DFT results

Pb4MgS5 (R-3m) by PBEsol → calculated lowest direct bandgap 0.411 eV
LiS2Sc (R-3m, no. 166) by optB86b-vdW → calculated lowest direct bandgap 2.386 eV
AlBN2 (P-4m2) by B1WC → calculated lowest direct bandgap 4.291 eV
ordered BaS0.5Se0.5 (R-3m, no. 166), lattice parameters set to Pb2SSe values by revPBE0 → calculated lowest direct bandgap 3.272 eV
InO4Rh (P2_1/c, no. 14) by HSE06 (remark: doubtful) → calculated lowest direct bandgap 0.579 eV
Bi4Pd3PtSc4 (P-43m, no. 215) by TASK (remark: doubtful: the gap is so narrow that the bands may be crossed or inverted) → calculated lowest direct bandgap 0.123 eV
BiCs2LaS4 (P2/m, no. 10), lattice parameters set to Rb2LaBiS4 values by r²SCAN0 → calculated lowest direct bandgap 3.751 eV
Br6Mo (P-31m, no. 162), at 4.5 GPa by HISS → calculated lowest direct bandgap 0.616 eV
BrF2Na (P6_3/mmc, no. 194), [0001] axis strained uniaxially by -0.5% by DD-r²SCANH → calculated lowest direct bandgap 5.711 eV
AsN6Sb (R3, no. 146) by HSE06 → calculated lowest direct bandgap 1.897 eV, harmonic mean of the directional hole effective masses 0.500 m_e
Tl2ZrF6 (P-3m1), at 5 GPa by HSE06 → calculated lowest direct bandgap 6.109 eV
N2SeZr2 (P6_3/mmc, no. 194), -1% biaxial strain parallel to (0001) by GLLB-SC → calculated lowest direct bandgap 2.568 eV